Simulation summary

(10-1)-oriented CeSe3Tl2 surface [P21/m] by r2SCAN+rVV10 → surface energy 0.3 J/m2